1. V3B4 (space group C2/m): PBEsol calculated VBM–CBM gap 0.00 eV
2. tetragonal AuV8 (space group I4/mmm), (110)-oriented surface, film 6.3 angstroms in thickness: r²SCAN surface formation energy 3.26 J m⁻²
3. orthorhombic Al5NP3As (space group Imm2), (010)-oriented surface, film 3.8 angstroms in thickness: PET-OMat-S (machine-learned potential) surface formation energy 0.65 J m⁻²
4. triclinic Al2ZnSe3Te (space group P1), point defect Cu_Zn, substitution level 1/5: HSE06 ΔE_sub 1.65 eV
5. tetragonal SnRh6W (space group P4/mmm), point defect Vac_Rh⁰ (next to 8 Rh and 4 Sn), 32-atom simulation cell: r2SCAN+SOC N(E) within ~0.4 eV of EF 0.649 states/eV per atom
6. RuPtNi3Al5 (space group P4mm), Zn substituting for Al (site 2 of 5), 1 in 20: r²SCAN ΔE_sub 0.83 eV
7. monoclinic Pb4NaKRb2Sb4 (space group Cm): HSEsol+SOC calculated VBM–CBM gap 0.24 eV
8. Ba2PtCuSb2 (space group P-6m2), Sn substituting for Sb (next to 3 Pt), 1 in 8: HSE06 ΔE_sub 1.04 eV